Computed values

Crystal & Space group & Case & Functional & Remark & Result \\
\hline
F_P in free-standing monolayer phosphorene & - & - & DFT-HSE06 & such values missed their lab check & transition level above valence band (0/-1) 1.73 eV; transition level below conduction band (0/-1) -0.13 eV; transition level relative to the vacuum level (0/-1) -3.73 eV \\
N_O defect in a-In-Zn-O (In/Zn = 1/3) & - & O site originally coordinated by three Zn at 1.95, 2.00 and 2.03 Å and one In at 2.05 Å & DFT-r2SCAN & a learned potential made the glass; not checked against measurements, and a related check on crystals missed; one site in one model & transition level above valence band (+1/-1) 0.30 eV \\
monoclinic arsenic selenide & - & C atom occupying an As lattice site, occupying 4e with 3 Se neighbours at an average 2.42 Å & DFT-HSE06 & not checked against measurements & transition level above valence band (+1/0) 0.58 eV; transition level below conduction band (+1/0) 1.48 eV; transition level above valence band (0/-1) 1.49 eV; transition level below conduction band (0/-1) 0.57 eV \\
ferroelectric LiNbO3 & R3c & Sn on Li's site & r2SCAN with HSE06 band edges & the host's gap is unsure & transition level above valence band (+3/+1) 4.19 eV; transition level below conduction band (+3/+1) 0.84 eV \\